crystal, symmetry, system, theory, result, experiment
Pt₂CoSc₃, P4/mmm, -, MGGAC, net magnetic moment μ 0.2 μ_B/atom, -
K3MgZn2As3O12, C2, -, SevenNet-l3i5 (machine-learned potential), atomic volume 18 A^3/atom, -
Cs2MnF2Br4, I4/mmm, on the lattice of Cs2MnF2Cl4, HSE06 hybrid DFT, net magnetic moment μ 0.3 μ_B/atom, -
Cd4ZnHgS6, P1, -, HSE06 hybrid DFT, enthalpy of formation -0.7 eV per atom, -
LiCd2ScTe4, I-42m, -, DFT (PBEsol), bulk modulus B_0 32 GPa, -
PbSe, I4/mmm, -, r2SCAN+rVV10, mass density 8.179 g/cc; mean NN distance 3.071 Å; a-axis lattice constant 4.343 Å; unit cell dimension c 6.161 Å; mean distance between the Se site and its first-shell neighbors 3.071 Å, PbSe (Fm-3m): density = 8.15 g/cm³ (300 K)
GaAlCoLa, Cmc2₁, -, PET-OMat-S (machine-learned potential), "isotropic shear modulus μ (Hill approximation) 32.18 GPa; Young's modulus (Voigt–Reuss–Hill average) 84.34 GPa; VRH Poisson's ratio 0.311; speed of sound (longitudinal, polycrystalline) 4.277 km/s; v_t (polycrystal) 2.242 km/s; Debye characteristic temperature from elastic data 279.3 K", -
Al₅CoIr₄, P4/mmm, -, DFT (PBEsol), enthalpy of formation -0.9 eV per atom, -